DFT results

Within DFT (LDA), rhombohedral Mg2 S1 Se1(11-20) surface in R3m (10.1 Å film) is found to have a mean nearest-neighbour distance of 2.415 angstrom, a film thickness (nucleus to nucleus) of 8.609 angstrom and a shortest interatomic contact of 2.341 angstrom.

A 2D form of orthorhombic Ba1 Te6 Zr1 in Amm2 (2 layers) was studied in PBE+D3(BJ), where its energy of cleavage equals 0.55 J/m².

Within DFT-PBE, orthorhombic Hf1 O2(001) surface in Pbca (15.2 Å film) is found to have a calculated bandgap of 3.78 eV. When bulk Hf1 O2 (amorphous) is measured, the band gap is 5.7 eV (electron energy loss spectroscopy).

Within DFT (r2SCAN), orthorhombic Fe2 O8 Ta1 V1 in Amm2 is found to have an atomic volume of 12.4 A^3/atom.

Within DFT-PBE, trigonal As1 Ga1 P1 Tl1(11-20) surface in P3m1 (10.2 Å film) (remark: doubtful: it includes the strain energy of another functional's geometry) is found to have a surface formation energy of 0.23 J/m².

Within rev-vdW-DF2, a 2D form of orthorhombic Al1 Cl1 O1 in Pmmn (2 layers) is found to have an electron affinity (EA) of 2.27 eV.

Within PET-MAD-S 1.6+D3(BJ) (machine-learned potential), trigonal S1 Se1 W1 in P3m1 is found to have a ΔH<sub>f</sub> of -0.81 eV per atom.

Within DFT-PBEsol, Ga substituting for Si (next to 4 Sn) in Sn2GeSi5 in R3m (20% Ga) is found to have an electronic DOS in a window of about ±0.4 eV centered on the Fermi energy of 0.171 states/eV per atom.

Within PET-OMAD-S+D3(BJ) (machine-learned potential), tetragonal Br1 I1 K2(110) surface in P4/mmm (5.9 Å film) is found to have a surface formation energy of 0.31 J/m².

Within PBE0@PBE, orthorhombic Al1 As1 Ga2 P2 in Imm2 is found to have a calculated minimum direct band gap of 2.975 eV.

tetragonal Hf1 Se1 Si1(100) surface in P4/nmm (3.6 Å film) was studied in revTPSS, where its electron work function equals 4.56 eV.

An Ag<sub>Ca</sub> center in anhydrite (CaSO<sub>4</sub>) (1 in 8) was studied in DFT-PBEsol, where its total spin moment m<sub>s</sub> of the cell equals 1 Bohr magnetons and its largest local spin magnetic moment μ<sub>spin</sub> equals 0.430 Bohr magnetons.

monoclinic Ge1 Ni2 Si1(010) surface in P2<sub>1</sub>/m (10.1 Å film) was studied in DFT (LDA) (remark: doubtful: it includes the strain energy of another functional's geometry), where its surface formation energy equals 2.05 J/m².

Within r2SCAN+D3(BJ), a sheet of TiPtSe2Te2 in Pm (2 layers) is found to have a mean nearest-neighbour distance of 2.569 angstrom, a thickness t measured between outermost atomic centres of 9.836 angstrom and an average spacing between neighboring layers of 6.358 angstrom.

A 2D form of 1T-CoTe<sub>2</sub> (2 layers) was studied in LDA (VWN), where its electronic DOS in a window of about ±0.2 eV centered on the Fermi energy equals 0.609 states/eV per atom.

hexagonal PdTe was studied in DFT-PBEsol, where its a-axis length equals 4.158 angstrom, its unit-cell parameter c equals 5.614 angstrom, its density equals 9.246 g/cc, its mean nearest-neighbour distance equals 2.781 angstrom and its average distance d<sub>avg</sub> from Te to the 6 nearest atoms equals 2.781 angstrom. As measured, PdTe (P63/mmc) has a = 4.135, c = 5.674 Å (NiAs type) and a density of 9.18 g/cm³ (kotulskite, nickeline type).